{"formula": "HgZn2Te3", "sg": "#186", "xc": "MACE-MPA-0 (machine-learned potential)", "G_VRH [GPa]": 17.81, "modulus of elasticity (Hill average) [GPa]": 46.83, "second-order elastic constant C11 [GPa]": 66.76, "second-order elastic constant C12 [GPa]": 34.04, "second-order elastic constant C13 [GPa]": 24.41, "second-order elastic constant C33 [GPa]": 79.57}